Simulation summary

With DFT (PBEsol), we obtain for grain boundary diffusion of Ti along the Σ5 (210)[001] symmetric tilt grain boundary in fcc Ir (remark: the same calculation in r2SCAN missed its lab check) a migration barrier of the pair of substitutional Ti and a vacancy on Ir sites (along [001]) of 1.79 eV, a migration barrier of the pair of substitutional Ti and a vacancy on Ir sites (along [1-20]) of 1.98 eV, a migration barrier of the Ti interstitial or interstitialcy (along [001]) of 1.61 eV and a migration barrier of the Ti interstitial or interstitialcy (along [1-20]) of 1.90 eV.